First-principles data

1. SiH3(NEt2) adsorbed on Ru(0001), with a quarter layer of O in hcp hollows (2×2), coverage 0.99 × 10¹⁴ cm⁻², molecular state: rev-vdW-DF2 (remark: at best metastable, as a reacted form is lower in r2SCAN+rVV10) min. d(H–Ru), adsorbate H to surface Ru 1.74 angstrom